DFT results

With DFT-r2SCAN, we obtain for TbPd2Si2 (I4/mmm) an optical absorption per unit volume of a small spherical particle in water between 400 and 700 nm of 27 μm²/μm³ and an optical absorption per unit volume of a small spherical particle in water between 700 and 1350 nm of 5.9 μm²/μm³.
Calculations on Ta8Tc (I4/mmm) with DFT-r2SCAN yield an average QTAIM atomic volume of Ta of 17.3 Å^3 and an average QTAIM atomic volume of Tc of 19.3 Å^3.